[PBEsol] ScLu₂YO₆ (R3, No. 146), -0.5% biaxial strain in the (11-20) plane: mean electron effective mass = 0.51 m_e
[r2SCAN] Mo₂ZrO₈, two-dimensional structure, +0.5% biaxial strain in its plane: mean electron effective mass = 0.66 m_e
[PBE] ScYAlN3 (P3m1): mean electron effective mass = 0.29 m_e
[optB88-vdW] InAlS3 (Cm): mean electron effective mass = 0.40 m_e
[PBE] Ti₂ZrHfO₈ (C222, No. 21), +3% uniaxial strain along [010], other dimensions held (remark: doubtful): mean electron effective mass = 0.88 m_e
[PBE+D3(BJ)] GaInS₂ (P6̄m2, No. 187): mean electron effective mass = 0.16 m_e
[r2SCAN] In₂Sc₂YN₅ (Imm2, No. 44), +1% uniaxial strain along [100]: mean electron effective mass = 0.32 m_e
[PBE] ZnMg₂O₃ (P3̄m1, No. 164), +1.6% uniaxial strain along [1-100]: mean electron effective mass = 0.29 m_e